DFT results

Within r²SCAN+rVV10//rev-vdW-DF2, CH₃N(C)CH* dissociation into CH₃NC* and CH* on Ni(111) (remark: the same calculation in rev-vdW-DF2 missed its lab check) is found to have an activation barrier from the adsorbed reactant of 0.44 eV.

Within DFT (r2SCAN), the N-for-O substitution in amorphous Ga-Zn oxide with 5 Ga to every 1 Zn (charge -1, as a nitride ion, with N bonded to Ga at 1.86 Å, Ga at 1.89 Å, Ga at 1.91 Å, Zn at 2.17 Å) (remark: a learned potential made the glass) is found to have a highest harmonic wavenumber of the defect's atoms, with the host held of 740 cm-1 and a Bader charge of that N of -1.55 e.

The etch step (*O)SiF3 + NH3(g) → *OH + SiF3(NH2)(g) (NH3 breaking the last Si-O back bond; once the site has reacted with 2 HF) on hydroxylated (101) face of α-cristobalite (SiO₂) bearing 4.9 Q³ silanols per nm² (1.63 nm² cell) was studied in HSE06-D3(BJ)//r²SCAN+rVV10, where its calculated gap of the thin slab with its surface states (before the step) equals 7.73 eV, its highest occupied level of the slab (before the step, relative to vacuum) equals -9.20 eV, its lowest unoccupied level of the slab (before the step, relative to vacuum) equals -1.47 eV, its calculated gap of the thin slab with its surface states (at the transition state) equals 6.70 eV, its calculated gap of the thin slab with its surface states (after the step, with any gaseous product gone) equals 7.45 eV and its highest occupied level of the slab (after the step, with any gaseous product gone, relative to vacuum) equals -8.72 eV.

LuNiSn₄ intermetallic in Cmmm, #65 (r2SCAN structure, axes a < c < b) was studied in HSE06 + Boltzmann transport with a constant mean free path (remark: the same calculation in r2SCAN missed its lab check; so anisotropic that a polycrystal's value can lie far from the mean), where its apparent carrier density from the size of the mean Hall coefficient at 295 K equals 4.14 ×10²² cm⁻³ and its Hall mobility at 295 K per nm of mean free path equals 0.772 cm²/(V s).

the gas-phase reaction TiCp2H2 → TiCp2H + H was studied in a collision-limit estimate on r²SCAN-D4//PBE0-D3(BJ) (remark: not checked against measurements), where its log10 of an upper bound on the high-pressure rate constant in s⁻¹ (200 °C) equals -8.5, its log10 of an upper bound on the high-pressure rate constant in s⁻¹ (300 °C) equals -4.2 and its log10 of an upper bound on the high-pressure rate constant in s⁻¹ (400 °C) equals -1.1.

a bilayer of H-MoSTe (Te-Mo-S from the bottom) on WSe2 sliding from AbA BaB to AbA CbC stacking (sites lettered from the bottom, anions in capitals, strained to a common lattice) was studied in HSE06-D3(BJ) on r²SCAN+rVV10 geometries (remark: not checked against measurements), where its change in the electrostatic potential step (vacuum above minus below) equals 22.0 mV and its switchable 2D polarization (half the magnitude of the change in the vertical dipole per area) equals 0.098 pC/m.

an interstitial N₂ in amorphous InGaZnO_x (In:Ga:Zn = 3:1:1) (at a site beside a void where it rests at charge 0 as an N2 molecule, with N bonded to no metal, and N bonded to no metal, Fermi level at the conduction band minimum, against N2 gas) was studied in HSE06 (relaxed in HSE06) (remark: a learned potential made the glass; not checked against measurements; without dispersion; one site in one model), where its formation energy (charge 0) equals 0.89 eV.

A Zn atom (neighbours O at 1.98, 1.98, 2.02 and 2.36 Å; nearest metal Zn at 2.81 Å; 1.38 Å from the defect) at an O vacancy (charge +1; the missing O was bonded to 1 Ga and 2 Zn; nearest metals Zn at 1.4 Å, Ga at 1.8 Å, Zn at 3.0 Å, Zn at 3.3 Å and Ga at 3.4 Å) in amorphous Ga-Zn oxide (Ga:Zn = 1:2) was studied in DFT (r2SCAN) (remark: a learned potential made the glass; this form is never the stable one in HSE06), where its net s spin on the atom (in its PAW sphere) equals 0.014 electrons, its net p spin on the atom (in its PAW sphere) equals 0.022 electrons and its net d spin on the atom (in its PAW sphere) equals 0.022 electrons.

Within HSE06 on r²SCAN geometries, an O atom (bonded to 2 In and 1 Ga; 3.99 Å from the defect) at interstitial H (charge -1; as H on metal; nearest metals Ga at 1.5 Å, Ga at 2.5 Å, Ga at 2.6 Å, Zn at 3.2 Å and Ga at 3.4 Å) in low-density amorphous InGaZnO₄ (5.53 g/cm³) (remark: such values missed their lab check; a learned potential made the glass; usually not the lowest form at this charge; includes a lasting rearrangement of the glass) is found to have a quadrupole coupling C_Q of ¹⁷O of 4.06 MHz.

An In atom (neighbours O at 2.06, 2.11, 2.13, 2.23 and 2.25 Å; nearest metal In at 3.11 Å; 4.75 Å from the defect) at an O vacancy (charge +1; the missing O was bonded to 2 In and 1 Ga; nearest metals In at 1.5 Å, Ga at 2.6 Å, In at 2.7 Å, Zn at 3.2 Å and In at 4.7 Å) in a-InGaZnO (In:Ga:Zn = 4:1:1) was studied in DFT (r2SCAN) (remark: not checked against measurements; a learned potential made the glass; this method's Ga and In couplings were 30 to 70% too small in two measured radicals; the isotropic part lacks core polarization; this form is never the stable one in HSE06), where its isotropic ¹¹⁵In hyperfine coupling equals 43.9 MHz, its principal ¹¹⁵In hyperfine value (smallest in size) equals 42.4 MHz, its principal ¹¹⁵In hyperfine value (middle in size) equals 42.8 MHz and its principal ¹¹⁵In hyperfine value (largest in size) equals 46.4 MHz.

Within DFT-LDA, w-Al₀.₆₇Sc₀.₃₃N:La with La at 8.33% of cation sites ((0001) film at -2% biaxial strain, one quasi-random Al28Sc16La4N48 cell) (remark: the same calculation in r2SCAN+rVV10 missed its lab check) is found to have an optical permittivity perpendicular to c of 5.97 and an optical permittivity along c of 6.09.

Within transition-state theory on rev-vdW-DF2//r²SCAN+rVV10, the reaction HfCp(NMe2)3 → C11H22HfN3* + H* (by C-H scission; HfCp(NMe2)3 = (cyclopentadienyl)tris(dimethylamido)hafnium) at a full inhibitor layer of 1,3-dimethylimidazol-2-ylidene (bound by IMe → C5H7N2* + ½ H2; 3.4 per nm²) on pristine W(110) (1.48 nm² cell, gas at 10 Pa) (remark: not checked against measurements; a product has no bond to the surface, and might desorb; an unconfirmed saddle; with estimated vibrations) is found to have a log10 of the reverse rate constant in s⁻¹ (250 °C) of 2.2.

The reaction Hf(NO3)4 → Hf(NO3)3* + NO3* (with one of the surface's OH pulled off it and onto the Hf) on amorphous Ta₂O₅ surface bearing 4.7 OH groups per nm² (1.27 nm² cell, gas at 10 Pa) was studied in transition-state theory on rev-vdW-DF2//r²SCAN+rVV10 (remark: this method missed its lab check on sticking probabilities; one patch of a glass that a learned potential made; the product can fall back, so it assumes a further step that takes 1 s; the slab has a lower form; with estimated vibrations), where its log10 of the net rate per site in s⁻¹, ignoring competing reactions (150 °C) equals -5.4, its log10 of the net rate per site in s⁻¹, ignoring competing reactions (250 °C) equals -4.3, its log10 of the net rate per site in s⁻¹, ignoring competing reactions (350 °C) equals -4.5 and its log10 of the net rate per site in s⁻¹, ignoring competing reactions (450 °C) equals -6.1.

dissociative electron ionisation of an isolated GaCl₂(AsH₃) molecule into GaCl(AsH₃)⁺, atomic chlorine and 2 outgoing electrons was studied in r²SCAN-D4//ωB97X-D3(BJ) (remark: not checked against measurements), where its thermochemical threshold energy at 0 K equals 10.73 eV.

Within LAK on r²SCAN geometries, an O atom (bonded to 4 Zn; to 1 In and 3 Zn without the defect; 2.23 Å from the defect) at interstitial H (charge -1; as a hydroxyl; nearest metals Zn at 2.4 Å, Zn at 2.5 Å, Zn at 2.5 Å, Zn at 2.5 Å and Zn at 2.6 Å) in amorphous indium zinc oxide with an atomic In:Zn ratio of 1:5 (remark: such values missed their lab check; a learned potential made the glass; it may ionize in a larger cell; metals trap two of the electrons, and in HSE06 such forms are almost never as stable as charge +1) is found to have a quadrupole coupling C_Q of ¹⁷O of 1.89 MHz.

Within PBEsol on r²SCAN geometries, the three-layer twin on (111) in gallium antimonide (GaSb) in F-43m, #216 (both faces together) (remark: not checked against measurements) is found to have a fault energy of 42.1 mJ/m².

SiHMe3 adsorbed on β-Si3N4(0001) with 6.0 NH2 and 6.0 NH per nm² (coverage 0.67 per nm², intact) was studied in r²SCAN+rVV10 (remark: not checked against measurements), where its adsorption energy (negative if bound) equals -0.42 eV.

Within HSE06 on r²SCAN geometries, an O atom (bonded to 2 In and 1 Ga; 3.08 Å from the defect) at an O vacancy holding two H (charge +2; as one H on metal and a hydroxyl; the missing O was bonded to 1 In and 2 Ga; nearest metals In at 1.8 Å, Ga at 1.8 Å, Ga at 2.7 Å, Ga at 2.9 Å and Ga at 3.5 Å) in amorphous indium gallium oxide with an atomic In:Ga ratio of 3:1 (remark: such values missed their lab check; a learned potential made the glass) is found to have a quadrupole coupling C_Q of ¹⁷O of -2.97 MHz.

H_i⁺ bonded to O at the 180° domain boundary on the (100) plane in polar Pca2₁ Hf₀.₅Zr₀.₅O₂ (with the tetragonal pattern kept and the polar layers in register, cations ordered in planes that alternate along c, charge +1, defect at (0.25, 0.75, 0.25) of the non-polar parent's cell, 3-fold O site, one defect per 51 Å² of wall, wall moving with oxygen staying in its cation tetrahedron) was studied in r²SCAN+rVV10 (remark: not checked against measurements; depends on the cell's width), where its barrier for the same area of wall without the defect equals 0.281 eV.

the dissociation of adsorbed AlH₃(N(CH₃)₃) into adsorbed AlH₃ and adsorbed N(CH₃)₃ on Al-terminated Al₃Ti(110) was studied in harmonic transition-state theory on r²SCAN+rVV10//rev-vdW-DF2 (remark: the same calculation in rev-vdW-DF2 missed its lab check on barriers), where its log10 of the forward rate constant in s⁻¹ (200 °C) equals 6.1, its log10 of the forward rate constant in s⁻¹ (300 °C) equals 7.3, its log10 of the forward rate constant in s⁻¹ (400 °C) equals 8.2, its log10 of the backward rate constant in s⁻¹ (300 °C, per site at unit coverages) equals 6.2 and its log10 of the reaction probability per collision from the gas (300 °C) equals 0.0.

the surface step CCH₂CH₂C* + O* → CCH₂CHC* + OH* on the (211) face of iridium was studied in r²SCAN+rVV10//rev-vdW-DF2 (remark: the same calculation in rev-vdW-DF2 missed its lab check), where its activation barrier from the separately adsorbed reactants equals 1.39 eV.

gaseous TiF4(PMe3) (name: tetrafluoro(trimethylphosphine)titanium) was studied in ωB97M-V//ωB97X-D3(BJ), where its root-mean-square radius of the orbital emptied by vertical ionization equals 1.9 Å.

A C atom (bonded to 3 H and N, and to Rh of the surface) of intact adsorbed Ta(NMe2)5 on bare Rh(111) surface (coverage 1.01 per nm²) was studied in RPBE ΔSCF on r²SCAN+rVV10 geometries (remark: not checked against measurements; at best metastable, as a reacted form is lower), where its core-level C 1s binding-energy shift (relative to C bonded to 3 H and N in gaseous Ta(NMe2)5, after adding the adsorbate-free surface's work function) equals -0.68 eV.

An In atom (bonded to 5 O; 2.69 Å from the defect) at an O vacancy holding two H (charge +2; as one H on metal and a hydroxyl; the missing O was bonded to 3 Ga; nearest metals Ga at 1.8 Å, Ga at 2.4 Å, Ga at 2.8 Å, Ga at 2.9 Å and Ga at 3.1 Å) in amorphous In-Ga-Zn oxide (In:Ga:Zn = 1:4:1) was studied in DFT (r2SCAN) (remark: such values missed their lab check, which had only other elements; a learned potential made the glass), where its quadrupole coupling C_Q of ¹¹⁵In equals -236 MHz and its field-gradient asymmetry η equals 0.54.

Within hybrid DFT (HSE06), interstitial H near the interface of nitrided SiO2 on 4H-SiC(11-20) (1.5 Å into the amorphous SiO2 from interface 2, bonded to 1 N at charge +1, bonded to 1 Si at charge -1, Fermi level at the VBM of 4H-SiC, against H2 molecules) (remark: one site in one model; not checked against measurements) is found to have a formation energy (charge -1) of 3.70 eV.

Al on Zn's site next to Na on Zn's site in wurtzite ZnO in P63mc (charge 0, atom: Al with 4 O at 1.75 to 1.80 Å, part of the defect) was studied in DFT (r2SCAN), where its Bader charge of Al (ground state) equals 2.47 e.

Beryllium at the boron position (Be_B) in cubic BAs (charge -1, no free-carrier scattering, 1e20 defects/cm³) was studied in HSE06 (partly with r²SCAN force constants) + T-matrix and Boltzmann transport (remark: the same calculation in r2SCAN missed its lab check on dopants that give free carriers), where its mean phonon-defect scattering rate (1.5 THz) equals 0.058 ns⁻¹, its mean phonon-defect scattering rate (2 THz) equals 0.19 ns⁻¹, its mean phonon-defect scattering rate (3 THz) equals 1.2 ns⁻¹, its mean phonon-defect scattering rate (4 THz) equals 8.7 ns⁻¹, its mean phonon-defect scattering rate (6 THz) equals 31 ns⁻¹ and its mean phonon-defect scattering rate (8 THz) equals 22 ns⁻¹.

Within transition-state theory on rev-vdW-DF2//r²SCAN+rVV10, the reaction O-H* + Ru(dmbd)(CO)3 → O-Ru(CO)3(dmbd·H)* (Ru(dmbd)(CO)3 = tricarbonyl(2,3-dimethylbutadiene)ruthenium) on amorphous TiO₂ surface bearing 4.1 OH groups per nm² (1.46 nm² cell, gas at 10 Pa) (remark: this method missed its lab check on sticking probabilities; a lower path may exist; one patch of a glass that a learned potential made; the product can fall back, so it assumes a further step that takes 1 s) is found to have a log10 of the net rate per site in s⁻¹, ignoring competing reactions (150 °C) of -10.8, a log10 of the net rate per site in s⁻¹, ignoring competing reactions (250 °C) of -11.6, a log10 of the net rate per site in s⁻¹, ignoring competing reactions (350 °C) of -12.2 and a log10 of the net rate per site in s⁻¹, ignoring competing reactions (450 °C) of -12.6.

Within r²SCAN+rVV10, the reaction benzotriazole → C6H4N3* + H* (by N-H scission, with the H going to the surface's N) on bare TiN(100) (1.16 nm² cell) (remark: this method missed its lab check on barriers) is found to have an activation barrier (from the adsorbed state) of 0.57 eV and a transition-state energy (relative to the separated reactants) of -1.08 eV.

the reaction NHNH* → NHN* + H* on N-terminated ε-TaN(10-11) was studied in optB88-vdW//rev-vdW-DF2 (remark: not checked against measurements), where its reaction energy (each species adsorbed separately) equals -0.39 eV.

The etch step (*Si)(*SiH)2SiF + H2O(g) → (*SiH)2SiF(OH) + *SiH (H2O breaking the Si-Si back bond) on H-Si(110) surface with each top Si atom singly terminated (1.25 nm² cell) was studied in transition-state theory on rev-vdW-DF2//r²SCAN+rVV10 (remark: r2SCAN+rVV10 missed its lab check on barriers; a higher saddle may lie on the way), where its log10 of the rate of crossing the barrier in s⁻¹ (from the gas at 1 Torr, per free site, 25 °C) equals -15.2, its log10 of the rate of crossing the barrier in s⁻¹ (from the gas at 1 Torr, per free site, 250 °C) equals -7.7, its log10 of the rate of crossing the barrier in s⁻¹ (from the gas at 1 Torr, per free site, 600 °C) equals -3.5, its log10 of the rate constant of crossing the barrier in s⁻¹ (from the adsorbed state, 25 °C) equals -9.4 and its log10 of the rate constant of crossing the barrier in s⁻¹ (from the adsorbed state, 250 °C) equals -0.8.

The reaction MoO2(acac)2 → MoO(acac)2* + O* (with further changes of bonds; MoO2(acac)2 = bis(acetylacetonato)dioxomolybdenum) on pristine C54-TiSi₂(001) (1.57 nm² cell) was studied in optB88-vdW//r²SCAN+rVV10 (remark: r2SCAN+rVV10 missed its lab check on barriers; a higher saddle may lie on the way; its electronic state is in doubt; other bonds change too; the slab has a lower form), where its transition-state energy (relative to the separated reactants) equals -5.49 eV and its largest barrier from a minimum on the path itself equals 0.05 eV.